Simulation summary

compound & symmetry & system & theory & remark & result \\
\hline
S-site-doped 2H-MoS$_2$ (P63/mmc) with an atomic ratio O/(S + O) of 1% (3.7×10²⁰ cm⁻³) & - & bulk layered compound, periodic impurities in the neutral charge state, lattice vectors from r2SCAN+rVV10 before doping, SOC off & LAK on r2SCAN+rVV10 geometries & not checked against measurements & energy of the conduction valley at K relative to the band edge in the undoped host 0.039 eV; doping-induced change in the K conduction-valley energy relative to the CBM -0.033 eV \\
H interstitial near the Si(111) interface with Si$_3$N$_4$ & - & 5.8 Å into Si, measured from interface 1, 2 Si bonds (q = +1), 1 Si bonds (q = -1) & HSE06 & one site in one model; a metastable level; this method missed its lab check & defect level (0/-1) above E$_V$ of a-Si$_3$N$_4$ 2.22 eV; trap depth below the conduction band of amorphous Si$_3$N$_4$, 0/-1 transition 2.22 eV \\
H$_2$ adsorbed on the clean Cu(100) surface & - & 0.99 intact molecules per nm² & RPBE & the same calculation in r2SCAN+rVV10 missed its lab check & ΔE$_{ads}$ (negative means binding) -0.01 eV \\
ditantalum carbide & P$\bar{3}$m1 & Os atom occupying a Ta lattice site (OsTa) & optB86b-vdW on r2SCAN geometries & not checked against measurements & solution energy of Os relative to bulk Os and bulk Ta 1.74 eV \\
initially bare diamond(100), with symmetric dimers (2×1), after adsorbing 4.0 HF per nm² & - & in-plane supercell area: 1.01 nm2 & r2SCAN+rVV10 & r2SCAN+rVV10's magnetism here may be an artefact & mean Bader charge per added fluorine atom bonded to 1 C -0.68 e; average F-C distance for added F with 1 bonded C neighbors 1.377 Å \\
Ru(C$_6$H$_6$)(CHD)(ad) → Ru(C$_6$H$_6$)(ad) + CHD(ad) on ruthenium (10$\bar{1}$1) & - & chd: 1,3-cyclohexadiene & harmonic transition-state theory on rev-vdW-DF2 & this method missed its lab check on barriers; an adsorbate's ring lies on the surface, and has nearly left its metal; the path may rise further; only an estimate, as no saddle converged & log10(k$_{rev}$/s⁻¹) at 300 °C, per site at unit coverages -24.0 \\
gaseous ZnMe(OPh) & - & name: methyl(phenoxo)zinc & binary-encounter-Bethe (BEB) theory on G0W0 levels//ωB97X-D3(BJ) & this method missed its lab check & peak value of the total electron ionisation cross-section Q$_{ion}$ 21.6 Å² \\
baddeleyite (zirconium(IV) oxide) & - & pair made of an Al atom occupying a Zr lattice site and a N atom occupying an O lattice site (AlZr–NO), lowest formation energy configuration for each q & r2SCAN & the supercell may bias an open shell's anisotropy; not checked against measurements & change in formation energy per unit tensile biaxial strain in the (001) plane for charge state +3 with the Fermi level at the valence band maximum -44 meV/%; strain derivative of the defect formation energy under uniaxial tension along [100], charge state +3, Fermi level at the VBM 27 meV/% \\
vanadium metal & Im$\bar{3}$m & B in an interstitial position (B$_{i}$), preferred site, B with 6 V nearest neighbors, B$_2$H$_6$ as B source and H$_2$ as by-product & r2SCAN & this method missed its lab check on heats of solution; run without spin, though r2SCAN would give the crystal moments & heat of solution without zero-point correction 0.16 eV; ZPE-corrected solution energy -0.17 eV \\
reaction Mo((CH$_3$)$_3$CN)2(N(CH$_3$)$_2$)2* → Mo((CH$_3$)$_3$CN)2(CH$_3$NCH$_2$)(N(CH$_3$)$_2$)* + H* on Mo(321) precovered with 9.0 NH per nm² & - & periodic surface cell of 1.67 square nanometres & rev-vdW-DF2 & the layer rearranges into a higher form than its reference, and a lower one may exist; the search may have missed a lower arrangement of the layer & C-H separation at the saddle point for the dissociating bond 1.45 Å; transition-state imaginary-mode wavenumber with immobile slab atoms, sign dropped 891 cm-1; net charge on the adsorbate at the saddle point (Bader partitioning) -0.57 e; ZPE correction to E$_a$,fwd -0.23 eV \\
wurtzite gallium mononitride & P6$_3$mc & pair made of a Mn atom occupying a Ga lattice site and a Ga vacancy (MnGa–VGa), charge +2, spin 5/2, about Cs symmetry, nucleus: Ga with 4 N at 1.93 to 1.95 Å, 6.11 Å from the atom with the most spin, mean of 2 alike & DD-PBE0 on HSE06 geometries & a state with opposed spins is lower; the ground state is unsure; the isotropic part lacks core polarization & gallium-69 contact hyperfine constant -19.6 MHz; b(⁶⁹Ga) (axial hf term, A∥ = a + 2b) -0.25 MHz \\
surface step ZrHF$_3$* + H* → ZrF$_3$* + H$_2$* on the Al-terminated (110) surface of D0_23 ZrAl$_3$ & - & - & harmonic transition-state theory on rev-vdW-DF2 & this method missed its lab check on barriers; the saddle is mainly another motion than the bond's breaking & 200 °C forward rate constant per site at unit coverages, log10(k/s⁻¹) -0.1; 300 °C forward rate constant per site at unit coverages, log10(k/s⁻¹) 2.6; 400 °C forward rate constant per site at unit coverages, log10(k/s⁻¹) 4.5; log10(k$_{rev}$/s⁻¹) at 300 °C, per site at unit coverages 7.7 \\
H-terminated Ge(111) (one H per surface Ge atom) & - & etch step (*Ge)GeHCl2 → *GeCl + GeHCl(g) (GeHCl leaving), lateral cell size: 1.25 nm² & rev-vdW-DF2//r2SCAN+rVV10 & r2SCAN+rVV10 missed its lab check on desorption & reaction energy to separated products 1.50 eV; desorption energy E$_{des}$ of the volatile product 0.54 eV \\
H$_3$PO$_4$-mediated Ga–P bond scission in the GaP model cluster Ga(OH)$_2$(H$_2$O)-PH$_2$ in water & - & 2 additional explicit H₂O, etchant at 1 mol L⁻¹, path starting with binding of the new group at the metal center & B3LYP-D4/C-PCM & this method missed its lab check; the metal has fewer neighbors than in many solids, so may react far more easily than its film; the metal may hold too few waters; ωB97M-V's barriers on metals are below measured ones & Gibbs free energy increase at 25 °C between the two points that define the ωB97M-V barrier 57.0 kJ/mol \\
α-cristobalite SiO2(101) with 4.9 single silanols per nm² & - & band of the O-H stretch of weakly hydrogen-bonded OH bonded to Si (the higher in wavenumber of 2 such; 2 modes per cell) at the reacting site before the step O-SiMe3* + AlMe3 → O-AlMe2* + SiMe4 (earlier: SiMe3(NMe2) binds at O-H and loses NMe2 as HNMe2), 1.6 nm² cell & rev-vdW-DF2 & - & avg. bond length (stretching bonds) 0.977 Å \\
iridium monosilicide & Pnma & Na atom occupying a Si lattice site (NaSi) & r2SCAN & not checked against measurements; may not be converged with the cell's size & solution energy of Na relative to bulk Na and bulk Si 3.60 eV \\